Ni6Ge2P in P-62m, -1% biaxial strain in the (0001) plane by LDA => D(E) averaged from about 0.2 eV below to about 0.2 eV above EF 0.224 states/eV per atom, energy difference ΔE with respect to the unstrained lattice 1.337 meV atom⁻¹, direction-averaged in-plane stress σip (positive for tension) -1.705 GPa
Ge2SbAuTe5 in P3m1, No. 156, (0001) biaxial strain, ε = +1% by r2SCAN+rVV10 => D(E) averaged from about 0.2 eV below to about 0.2 eV above EF 0.535 states/eV per atom
NbPtTe4 in P2/m, No. 10, under 3 GPa pressure by r²SCAN => D(E) averaged from about 0.2 eV below to about 0.2 eV above EF 0.606 states/eV per atom
Mg2ReB6 in P6/mmm, No. 191 by WC (remark: doubtful) => D(E) averaged from about 0.2 eV below to about 0.2 eV above EF 0.317 states/eV per atom
TiGeSi in C2/c, No. 15, +2% uniaxial deformation along [001] by vdW-DF-C09 => D(E) averaged from about 0.2 eV below to about 0.2 eV above EF 0.386 states/eV per atom
ThPt2Ge2 in P4/nmm, No. 129, (001) biaxial strain, ε = +1% by r2SCAN+D3(BJ) => D(E) averaged from about 0.2 eV below to about 0.2 eV above EF 0.354 states/eV per atom, direction-averaged in-plane stress σip (positive for tension) 1.702 GPa
CoZrSi2 in Pmn21, No. 31 by LDA => D(E) averaged from about 0.2 eV below to about 0.2 eV above EF 0.439 states/eV per atom
PbHfO2 in R3m, No. 160 by r²SCAN => D(E) averaged from about 0.2 eV below to about 0.2 eV above EF 0.336 states/eV per atom, mean Fermi velocity ⟨vF⟩ 5.965 10⁵ m/s
Pt3PdGeSi3 in Pm, No. 6 by PBE => D(E) averaged from about 0.2 eV below to about 0.2 eV above EF 0.265 states/eV per atom
HgPbSTe in R3m by LDA => D(E) averaged from about 0.2 eV below to about 0.2 eV above EF 0.241 states/eV per atom, mean Fermi velocity ⟨vF⟩ 4.981 10⁵ m/s, Voigt–Reuss–Hill shear modulus 19.26 GPa, Young's modulus (Voigt–Reuss–Hill average) 52.65 GPa, C11 89.68 GPa, C12 54.49 GPa
ZrWSn2S4 in P-6m2, No. 187, (0001) biaxial strain, ε = +2.25% by LDA (VWN) => D(E) averaged from about 0.2 eV below to about 0.2 eV above EF 0.369 states/eV per atom
CuGaOTe in R3m, No. 160, under 2 GPa pressure by rSCAN => D(E) averaged from about 0.2 eV below to about 0.2 eV above EF 0.359 states/eV per atom
Zr4CN3 in Cmmm, No. 65, -1% uniaxial deformation along [001] by PBEsol => D(E) averaged from about 0.2 eV below to about 0.2 eV above EF 0.283 states/eV per atom
Cu7Zn in P2/m, No. 10, -3% uniaxial deformation along [100] by PBE => D(E) averaged from about 0.2 eV below to about 0.2 eV above EF 0.315 states/eV per atom
Sn3SSe4Te in P3m1 by r²SCAN => D(E) averaged from about 0.2 eV below to about 0.2 eV above EF 0.149 states/eV per atom
Be4ReGa in F-43m, No. 216, [111] axis strained by +3%, remaining dimensions unchanged by vdW-DF => D(E) averaged from about 0.2 eV below to about 0.2 eV above EF 0.531 states/eV per atom
CoAg3 in Pmm2, No. 25, +3% uniaxial deformation along [100] by PBEsol => D(E) averaged from about 0.2 eV below to about 0.2 eV above EF 1.042 states/eV per atom, near-EF spin polarization -75.01 %, maximum site-projected spin moment 1.718 Bohr magnetons, energy difference ΔE with respect to the unstrained lattice 5.856 meV atom⁻¹, applied uniaxial stress (σ > 0 for tension) 3.850 GPa
WMoSi4 in P4/mmm, No. 123, +1% uniaxial deformation along [110] by PBE => D(E) averaged from about 0.2 eV below to about 0.2 eV above EF 0.084 states/eV per atom
Nb5C2N3 in Immm, -1.2% biaxial strain in the (001) plane by PBE => D(E) averaged from about 0.2 eV below to about 0.2 eV above EF 0.405 states/eV per atom, energy difference ΔE with respect to the unstrained lattice 5.480 meV atom⁻¹, direction-averaged in-plane stress σip (positive for tension) -6.613 GPa
Ti2HfMoC4 in C2/m, No. 12 by PBEsol => D(E) averaged from about 0.2 eV below to about 0.2 eV above EF 0.326 states/eV per atom
L12 AuPd3 in Pm-3m by r²SCAN => D(E) averaged from about 0.2 eV below to about 0.2 eV above EF 1.158 states/eV per atom, mean Fermi velocity ⟨vF⟩ 3.079 10⁵ m/s
InSn in P63/mmc, No. 194 by MS2 => D(E) averaged from about 0.2 eV below to about 0.2 eV above EF 0.516 states/eV per atom
TaSnSe4, 2D form by PBEsol => D(E) averaged from about 0.2 eV below to about 0.2 eV above EF 0.507 states/eV per atom
AlCoNi in I4mm, No. 107 by LDA => D(E) averaged from about 0.2 eV below to about 0.2 eV above EF 1.327 states/eV per atom, mean Fermi velocity ⟨vF⟩ 2.023 10⁵ m/s, near-EF spin polarization -43.01 %, maximum site-projected spin moment 0.422 Bohr magnetons
cubic perovskite SRO by WC => D(E) averaged from about 0.2 eV below to about 0.2 eV above EF 0.585 states/eV per atom, near-EF spin polarization 7.81 %, maximum site-projected spin moment 0.849 Bohr magnetons; vs experiment: SrRuO3 (perovskite, Pnma): ordered moment 1.4 μB (for Ru, neutron diffraction)
KBiNb2O6 in Fm-3m, No. 225 by PBE => D(E) averaged from about 0.2 eV below to about 0.2 eV above EF 0.374 states/eV per atom
HfTa3C4 in Pm-3m, No. 221, under 7.5 GPa pressure by r²SCAN => D(E) averaged from about 0.2 eV below to about 0.2 eV above EF 0.262 states/eV per atom
TaNbN2 in Imm2, No. 44, [001] axis strained by +3%, remaining dimensions unchanged by PBE (remark: doubtful) => D(E) averaged from about 0.2 eV below to about 0.2 eV above EF 0.064 states/eV per atom
Pt4SiGe3 in Pm, No. 6 by LDA => D(E) averaged from about 0.2 eV below to about 0.2 eV above EF 0.242 states/eV per atom
sudburyite (PdSb) in P63/mmc by PW91 => D(E) averaged from about 0.2 eV below to about 0.2 eV above EF 0.458 states/eV per atom, mean Fermi velocity ⟨vF⟩ 7.675 10⁵ m/s
Ti2Mo2CN in I-4m2, No. 119, under 12 GPa pressure by r²SCAN => D(E) averaged from about 0.2 eV below to about 0.2 eV above EF 0.735 states/eV per atom
TiTaN2 in P3m1, No. 156, (0001) biaxial strain, ε = +2.4% by rSCAN => D(E) averaged from about 0.2 eV below to about 0.2 eV above EF 0.632 states/eV per atom, mean Fermi velocity ⟨vF⟩ 3.092 10⁵ m/s